Computed values

[harmonic transition-state theory on r²SCAN+rVV10//rev-vdW-DF2] reaction TiBr4* + SiCl3* → TiBr3* + SiBrCl3* on Si-terminated C49-TiSi2(021) (axes a < c < b) (remark: the same calculation in rev-vdW-DF2 missed its lab check on barriers; the path may rise further; only an estimate, as no saddle converged; further bonds break past the saddle): base-10 logarithm of the per-site forward rate constant in s⁻¹ at 200 °C and unit coverages = 12.7, base-10 logarithm of the per-site forward rate constant in s⁻¹ at 300 °C and unit coverages = 12.6, base-10 logarithm of the per-site forward rate constant in s⁻¹ at 400 °C and unit coverages = 12.5
[r²SCAN+rVV10] a shorted capacitor of tetragonal (P4mm) PbTiO3 (001) between Pt(001) electrodes, 17 cation planes thick, ending in PbO, fcc Pt strained to fit the film, abrupt single-domain model, with Sr in place of all the outermost cations at its top interface, polarized away from the top interface, at the interface that the polarization points away from (remark: not checked against measurements): vertical distance between the outermost film cations and the electrode's surface plane = 2.80 Å, rumpling of the electrode's first atomic plane = 0.39 Å, net charge of the nearer electrode half by Bader partitioning, normalised to interface area = 0.63 e/nm², average atoms-in-molecules (AIM) charge q(O) of the film's outermost oxygen = -1.08 e, max. height of film O above the film's terminating cation layer = 0.64 Å
[LAK on r²SCAN geometries] amorphous InGaZnO4, O atom (neighbours Ga at 1.86 Å (which has 4 O), Zn at 2.03 Å (5 O), In at 2.20 Å (6 O), In at 2.31 Å (6 O); 3.73 Å from the defect) at an O vacancy holding one H (charge +1; as H on metal; the missing O was bonded to 1 In, 2 Ga and 1 Zn; nearest metals Zn at 2.0 Å, Ga at 2.2 Å, In at 2.3 Å, Zn at 3.3 Å and Ga at 3.4 Å) (remark: such values missed their lab check; a learned potential made the glass; includes a lasting rearrangement of the glass): ¹⁷O quadrupolar coupling constant C_Q = -3.33 MHz, quadrupole asymmetry parameter η = 0.59
[RPBE//r²SCAN+rVV10] clean Si(001)-2×1 with a single Ga atom immediately beneath the site, reaction Si2H6(g) → Si2H5* + H* (dissociative adsorption) at the two atoms of one dimer (bare Si and bare Si), A = 2.36 nm² per surface cell (remark: not checked against measurements): reactant adsorption energy (negative if bound) = 0.13 eV, energy of the product relative to the separated reactants = -1.56 eV
[CCSD(T)//ωB97X-D3(BJ)] dissociation of IrHF3 into IrHF2 and F in the gas phase (remark: not checked against measurements): bond strength (BDE, 0 K) = 2.74 eV
[HISS] interstitial H in amorphous In-Ga-Zn oxide (In:Ga:Zn = 10:1:1), mean over samples, Fermi level at the conduction band minimum, against ½H2 (remark: a learned potential made the glass; not checked against measurements): formation energy at the most stable site in charge state +1 = -1.52 eV, formation energy at the energetically preferred site for net charge -1, taking only the hydride form for the -1 state = 0.26 eV
[r2SCAN] lithium- and silicon-codoped wurtzite AlN, with 8.33% and 16.7% of cation sites occupied, respectively, zero pressure, one Al36Si8Li4N48 SQS: clamped static relative permittivity perpendicular to the c axis = 8.15, static dielectric constant along c at fixed strain = 9.17
[PBEsol ΔSCF on r²SCAN+rVV10 geometries] HfO2(-111) (monoclinic, hydroxylated, 2.3 terminal OH nm⁻² + 2.3 bridging OH nm⁻²), surface Hf atom (bonded to 6 O, and to O of the adsorbate; 1.6 Å below the adsorbate-free surface's top heavy atom) beside the adsorbed product of the step Ru(chd)(CO)3 → Ru(chd)(CO)2* + CO (chd = 1,3-cyclohexadiene), surface coverage 0.76 nm⁻² (remark: its lab check passed, but had no case like this; its calibration, in a metal, may not carry over; the product may have lower forms; less sure for a transition metal in a compound): Hf 4f7/2 BE (vs. E_vac of the adsorbate-free surface, one-point calibration to experiment) = 21.26 eV